Al$_{3}$Ni$_{2}$Lu (#191), crystal structure from r2SCAN by LAK + Boltzmann transport with a constant relaxation time (remark: the same calculation in r2SCAN missed its lab check on Hall coefficients for a constant mean free path; the mean Hall coefficient's sign depends on the scattering that is assumed) → ordinary R$_{H}$ at 295 K (H ∥ a, low-field limit, negative if electron-like) 3.61 ×10⁻¹⁰ m³/C, initial slope dρ_H/dB of the ordinary Hall resistivity at 295 K for B ∥ c (negative if electron-like) -5.34 ×10⁻¹⁰ m³/C, ordinary Hall coefficient R$_{0}$ in the weak-field limit at 295 K, averaged over directions (negative for electron-like carriers) 0.625 ×10⁻¹⁰ m³/C
VZrP (#62), r2SCAN-optimized geometry with lattice parameters b < a < c by HSE06 + Boltzmann transport with a constant relaxation time (remark: the same calculation in r2SCAN missed its lab check on Hall coefficients for a constant mean free path; the mean Hall coefficient's sign depends on the scattering that is assumed) → ordinary R$_{H}$ at 295 K (H ∥ a, low-field limit, negative if electron-like) 3.96 ×10⁻¹⁰ m³/C, initial slope dρ_H/dB of the ordinary Hall resistivity for B ∥ b at 295 K (negative if electron-like) -5.76 ×10⁻¹⁰ m³/C, initial slope dρ_H/dB of the ordinary Hall resistivity at 295 K for B ∥ c (negative if electron-like) -5.30 ×10⁻¹⁰ m³/C, ordinary Hall coefficient R$_{0}$ in the weak-field limit at 295 K, averaged over directions (negative for electron-like carriers) -2.37 ×10⁻¹⁰ m³/C
InAu$_{5}$K$_{3}$ (#74), r2SCAN-optimized geometry with lattice parameters a < c < b by LAK + Boltzmann transport with a constant mean free path (remark: the same calculation in r2SCAN missed its lab check) → ordinary R$_{H}$ at 295 K (H ∥ a, low-field limit, negative if electron-like) -11.4 ×10⁻¹⁰ m³/C, initial slope dρ_H/dB of the ordinary Hall resistivity for B ∥ b at 295 K (negative if electron-like) -14.7 ×10⁻¹⁰ m³/C, initial slope dρ_H/dB of the ordinary Hall resistivity at 295 K for B ∥ c (negative if electron-like) -1.77 ×10⁻¹⁰ m³/C, ordinary Hall coefficient R$_{0}$ in the weak-field limit at 295 K, averaged over directions (negative for electron-like carriers) -9.30 ×10⁻¹⁰ m³/C
alpha-Bi$_{2}$Pd, r2SCAN-optimized geometry with lattice parameters b < c < a by PBEsol + Boltzmann transport with a constant mean free path (remark: the same calculation in r2SCAN missed its lab check) → ordinary Hall coefficient R$_{0}$ in the weak-field limit at 295 K, averaged over directions (negative for electron-like carriers) 2.33 ×10⁻¹⁰ m³/C
PbNbS2 (P63/mmc), r2SCAN structure by LAK + Boltzmann transport with a constant relaxation time (remark: the same calculation in r2SCAN missed its lab check on Hall coefficients for a constant mean free path; so anisotropic that a polycrystal's value can lie far from the mean) → ordinary R$_{H}$ at 295 K (H ∥ a, low-field limit, negative if electron-like) 2.55 ×10⁻¹⁰ m³/C, initial slope dρ_H/dB of the ordinary Hall resistivity at 295 K for B ∥ c (negative if electron-like) 1.56 ×10⁻¹⁰ m³/C, ordinary Hall coefficient R$_{0}$ in the weak-field limit at 295 K, averaged over directions (negative for electron-like carriers) 2.22 ×10⁻¹⁰ m³/C
Ga$_{5}$Ta$_{6}$ (#194), crystal structure from r2SCAN by HSE06 + Boltzmann transport with a constant mean free path (remark: the same calculation in r2SCAN missed its lab check) → ordinary R$_{H}$ at 295 K (H ∥ a, low-field limit, negative if electron-like) 6.80 ×10⁻¹⁰ m³/C, initial slope dρ_H/dB of the ordinary Hall resistivity at 295 K for B ∥ c (negative if electron-like) 7.10 ×10⁻¹⁰ m³/C, ordinary Hall coefficient R$_{0}$ in the weak-field limit at 295 K, averaged over directions (negative for electron-like carriers) 6.90 ×10⁻¹⁰ m³/C
Li7Sn2 (Cmmm), r2SCAN structure, axes c < a < b by r2SCAN + Boltzmann transport with a constant relaxation time (remark: this method missed its lab check on Hall coefficients for a constant mean free path; a component's sign depends on the scattering that is assumed; so anisotropic that a polycrystal's value can lie far from the mean) → ordinary R$_{H}$ at 295 K (H ∥ a, low-field limit, negative if electron-like) -5.31 ×10⁻¹⁰ m³/C, initial slope dρ_H/dB of the ordinary Hall resistivity for B ∥ b at 295 K (negative if electron-like) 0.095 ×10⁻¹⁰ m³/C, initial slope dρ_H/dB of the ordinary Hall resistivity at 295 K for B ∥ c (negative if electron-like) -19.4 ×10⁻¹⁰ m³/C, ordinary Hall coefficient R$_{0}$ in the weak-field limit at 295 K, averaged over directions (negative for electron-like carriers) -8.21 ×10⁻¹⁰ m³/C
AlTiAu$_{2}$ (#225), crystal structure from r2SCAN by LAK + Boltzmann transport with a constant relaxation time (remark: the same calculation in r2SCAN missed its lab check on Hall coefficients for a constant mean free path; the lattice has imaginary phonons at 295 K in one or more functionals) → weak-field ordinary Hall coefficient at 295 K -3.94 ×10⁻¹⁰ m³/C
Ni$_{2}$HfSi$_{2}$ (#139) by r2SCAN + Boltzmann transport with electron-phonon scattering (remark: this method missed its lab check on Hall coefficients for a constant mean free path) → ordinary R$_{H}$ at 295 K (H ∥ a, low-field limit, negative if electron-like) 0.709 ×10⁻¹⁰ m³/C, initial slope dρ_H/dB of the ordinary Hall resistivity at 295 K for B ∥ c (negative if electron-like) 0.354 ×10⁻¹⁰ m³/C, ordinary Hall coefficient R$_{0}$ in the weak-field limit at 295 K, averaged over directions (negative for electron-like carriers) 0.591 ×10⁻¹⁰ m³/C, phonon-limited Hall mobility at 295 K from direction-averaged transport coefficients 5.0 cm²/Vs
Au$_{3}$Rb$_{2}$ (#71), r²SCAN geometry, a < b < c setting by LAK + Boltzmann transport with a constant relaxation time (remark: the same calculation in r2SCAN missed its lab check on Hall coefficients for a constant mean free path; so anisotropic that a polycrystal's value can lie far from the mean) → ordinary R$_{H}$ at 295 K (H ∥ a, low-field limit, negative if electron-like) -4.52 ×10⁻¹⁰ m³/C, initial slope dρ_H/dB of the ordinary Hall resistivity for B ∥ b at 295 K (negative if electron-like) -5.07 ×10⁻¹⁰ m³/C, initial slope dρ_H/dB of the ordinary Hall resistivity at 295 K for B ∥ c (negative if electron-like) 0.098 ×10⁻¹⁰ m³/C, ordinary Hall coefficient R$_{0}$ in the weak-field limit at 295 K, averaged over directions (negative for electron-like carriers) -3.16 ×10⁻¹⁰ m³/C
B2 YIn (Pm-3m), r2SCAN structure by LAK + Boltzmann transport with a constant mean free path (remark: the same calculation in r2SCAN missed its lab check) → weak-field ordinary Hall coefficient at 295 K -6.47 ×10⁻¹⁰ m³/C
LuOsB2 (Pnma), r2SCAN structure, axes b < a < c by HSE06 + Boltzmann transport with a constant relaxation time (remark: the same calculation in r2SCAN missed its lab check on Hall coefficients for a constant mean free path; a component's sign depends on the scattering that is assumed) → ordinary R$_{H}$ at 295 K (H ∥ a, low-field limit, negative if electron-like) -38.2 ×10⁻¹⁰ m³/C, initial slope dρ_H/dB of the ordinary Hall resistivity for B ∥ b at 295 K (negative if electron-like) 8.17 ×10⁻¹⁰ m³/C, initial slope dρ_H/dB of the ordinary Hall resistivity at 295 K for B ∥ c (negative if electron-like) 11.5 ×10⁻¹⁰ m³/C, ordinary Hall coefficient R$_{0}$ in the weak-field limit at 295 K, averaged over directions (negative for electron-like carriers) -6.16 ×10⁻¹⁰ m³/C
cubic Laves phase Ir$_{2}$Sc, crystal structure from r2SCAN by PBEsol + Boltzmann transport with a constant mean free path (remark: the same calculation in r2SCAN missed its lab check; the lattice has imaginary phonons at 295 K in one or more functionals; the mean Hall coefficient's sign depends on the scattering that is assumed) → weak-field ordinary Hall coefficient at 295 K 5.20 ×10⁻¹⁰ m³/C
InCa$_{2}$ (#62), r2SCAN-optimized geometry with lattice parameters b < a < c by PBEsol + Boltzmann transport with a constant mean free path (remark: the same calculation in r2SCAN missed its lab check) → ordinary R$_{H}$ at 295 K (H ∥ a, low-field limit, negative if electron-like) -2.43 ×10⁻¹⁰ m³/C, initial slope dρ_H/dB of the ordinary Hall resistivity for B ∥ b at 295 K (negative if electron-like) -7.74 ×10⁻¹⁰ m³/C, initial slope dρ_H/dB of the ordinary Hall resistivity at 295 K for B ∥ c (negative if electron-like) -3.13 ×10⁻¹⁰ m³/C, ordinary Hall coefficient R$_{0}$ in the weak-field limit at 295 K, averaged over directions (negative for electron-like carriers) -4.43 ×10⁻¹⁰ m³/C
Bi$_{2}$Pd$_{2}$Sr (#11), r2SCAN-optimized geometry with lattice parameters b < a < c by PBEsol + Boltzmann transport with a constant relaxation time (remark: the same calculation in r2SCAN missed its lab check on Hall coefficients for a constant mean free path; without dispersion, so weakly bound layers or chains may lie too far apart; a component's sign depends on the scattering that is assumed; so anisotropic that a polycrystal's value can lie far from the mean) → ordinary Hall coefficient R$_{0}$ in the weak-field limit at 295 K, averaged over directions (negative for electron-like carriers) 3.47 ×10⁻¹⁰ m³/C
antifluorite dirhodium phosphide, crystal structure from r2SCAN by HSE06 + Boltzmann transport with a constant mean free path (remark: the same calculation in r2SCAN missed its lab check) → weak-field ordinary Hall coefficient at 295 K 2.46 ×10⁻¹⁰ m³/C
AlPtCa (#62), r2SCAN-optimized geometry with lattice parameters b < a < c by LAK + Boltzmann transport with a constant mean free path (remark: the same calculation in r2SCAN missed its lab check; the mean Hall coefficient's sign depends on the scattering that is assumed; so anisotropic that a polycrystal's value can lie far from the mean) → ordinary R$_{H}$ at 295 K (H ∥ a, low-field limit, negative if electron-like) 0.481 ×10⁻¹⁰ m³/C, initial slope dρ_H/dB of the ordinary Hall resistivity for B ∥ b at 295 K (negative if electron-like) -4.28 ×10⁻¹⁰ m³/C, initial slope dρ_H/dB of the ordinary Hall resistivity at 295 K for B ∥ c (negative if electron-like) 1.96 ×10⁻¹⁰ m³/C, ordinary Hall coefficient R$_{0}$ in the weak-field limit at 295 K, averaged over directions (negative for electron-like carriers) -0.612 ×10⁻¹⁰ m³/C
Hf2Ga (I4/mcm), r2SCAN structure by PBEsol + Boltzmann transport with a constant mean free path (remark: the same calculation in r2SCAN missed its lab check) → ordinary R$_{H}$ at 295 K (H ∥ a, low-field limit, negative if electron-like) 0.101 ×10⁻¹⁰ m³/C, initial slope dρ_H/dB of the ordinary Hall resistivity at 295 K for B ∥ c (negative if electron-like) 7.09 ×10⁻¹⁰ m³/C, ordinary Hall coefficient R$_{0}$ in the weak-field limit at 295 K, averaged over directions (negative for electron-like carriers) 2.43 ×10⁻¹⁰ m³/C
ScAuAl (P-62c), r2SCAN structure by HSE06 + Boltzmann transport with a constant mean free path (remark: the same calculation in r2SCAN missed its lab check; so anisotropic that a polycrystal's value can lie far from the mean) → ordinary R$_{H}$ at 295 K (H ∥ a, low-field limit, negative if electron-like) 5.59 ×10⁻¹⁰ m³/C, initial slope dρ_H/dB of the ordinary Hall resistivity at 295 K for B ∥ c (negative if electron-like) 27.1 ×10⁻¹⁰ m³/C, ordinary Hall coefficient R$_{0}$ in the weak-field limit at 295 K, averaged over directions (negative for electron-like carriers) 12.8 ×10⁻¹⁰ m³/C
Ir$_{2}$La$_{3}$ (#148), crystal structure from r2SCAN by r2SCAN+SOC + Boltzmann transport with a constant mean free path (remark: the same calculation in r2SCAN missed its lab check; the structure isn't fully relaxed) → ordinary R$_{H}$ at 295 K (H ∥ a, low-field limit, negative if electron-like) -0.118 ×10⁻¹⁰ m³/C, initial slope dρ_H/dB of the ordinary Hall resistivity at 295 K for B ∥ c (negative if electron-like) -6.48 ×10⁻¹⁰ m³/C, ordinary Hall coefficient R$_{0}$ in the weak-field limit at 295 K, averaged over directions (negative for electron-like carriers) -2.24 ×10⁻¹⁰ m³/C
Cu3Au-type SnNi$_{3}$, crystal structure from r2SCAN by HSE06 + Boltzmann transport with a constant relaxation time (remark: the same calculation in r2SCAN missed its lab check on Hall coefficients for a constant mean free path; the mean Hall coefficient's sign depends on the scattering that is assumed) → weak-field ordinary Hall coefficient at 295 K 18.4 ×10⁻¹⁰ m³/C
Mo$_{2}$As$_{3}$ (#12), r2SCAN-optimized geometry with lattice parameters b < c < a by HSE06 + Boltzmann transport with a constant mean free path (remark: the same calculation in r2SCAN missed its lab check; a component's sign depends on the scattering that is assumed; so anisotropic that a polycrystal's value can lie far from the mean) → ordinary Hall coefficient R$_{0}$ in the weak-field limit at 295 K, averaged over directions (negative for electron-like carriers) 8.85 ×10⁻¹⁰ m³/C
PdTa (#129), crystal structure from r2SCAN by r2SCAN + Boltzmann transport with a constant relaxation time (remark: this method missed its lab check on Hall coefficients for a constant mean free path; a component's sign depends on the scattering that is assumed; so anisotropic that a polycrystal's value can lie far from the mean) → ordinary R$_{H}$ at 295 K (H ∥ a, low-field limit, negative if electron-like) 1.46 ×10⁻¹⁰ m³/C, initial slope dρ_H/dB of the ordinary Hall resistivity at 295 K for B ∥ c (negative if electron-like) 0.015 ×10⁻¹⁰ m³/C, ordinary Hall coefficient R$_{0}$ in the weak-field limit at 295 K, averaged over directions (negative for electron-like carriers) 0.976 ×10⁻¹⁰ m³/C
GaIr$_{5}$Mg$_{2}$B$_{2}$ (#127), crystal structure from r2SCAN by r2SCAN + Boltzmann transport with a constant mean free path (remark: this method missed its lab check) → ordinary R$_{H}$ at 295 K (H ∥ a, low-field limit, negative if electron-like) 4.14 ×10⁻¹⁰ m³/C, initial slope dρ_H/dB of the ordinary Hall resistivity at 295 K for B ∥ c (negative if electron-like) 1.75 ×10⁻¹⁰ m³/C, ordinary Hall coefficient R$_{0}$ in the weak-field limit at 295 K, averaged over directions (negative for electron-like carriers) 3.34 ×10⁻¹⁰ m³/C